DFT results

crystal & system & functional & remark & In 1s binding energy shift in the initial-state approximation, relative to the In mean in the pristine film [eV] & change in the atom's initial-state In 1s binding energy on introducing the defect [eV] \\
\hline
amorphous In-Zn oxide (In:Zn = 5:1) & In atom (bonded to 6 O; 3.67 Å from the defect) at an O vacancy (charge +2; the missing O was bonded to 1 In and 2 Zn; nearest metals Zn at 2.0 Å, Zn at 2.1 Å, In at 2.3 Å, Zn at 3.2 Å and In at 3.6 Å) & r2SCAN & not checked against measurements; a learned potential made the glass; without the cell's charged background, about 0.2 eV higher per unit of positive charge; with the core hole its sign may differ & -0.15 & 0.47 \\
amorphous In2O3 & In atom (bonded to 5 O; 2.84 Å from the defect) at interstitial H (charge -1; as a hydroxyl; nearest metals In at 2.5 Å, In at 2.7 Å, In at 2.8 Å, In at 2.9 Å and In at 2.9 Å) & r2SCAN & not checked against measurements; a learned potential made the glass; it may ionize in a larger cell; metals trap two of the electrons, and in HSE06 such forms are almost never as stable as charge +1; includes a lasting rearrangement of the glass; without the cell's charged background, about 0.2 eV higher per unit of positive charge; with the core hole its sign may differ & 0.39 & 0.13 \\